With PBEsol, we obtain for tin monocarbide [R3m] a computed min. direct gap of 0.838 eV.
Calculations on C6Br6 [P21/c] (+1.5% biaxial strain in the (100) plane) with r2SCAN50 yield a computed min. direct gap of 6.328 eV.